TiSi2 (titanium disilicide) (space group Cmcm, no. 63), solute Ag atoms, rich limits set by the pure elements or spontaneous vacancies, ignoring other compounds / PBEsol on r2SCAN geometries (remark: the same calculation in r2SCAN missed its lab check; this route is in doubt) / equilibrium activation energy Q for diffusion via Ti vacancies in the Ti-rich limit, measured from its lowest-energy site 11.58 eV / Si-rich equilibrium activation enthalpy of diffusion via V_Ti, with its most stable site as the zero of energy 6.54 eV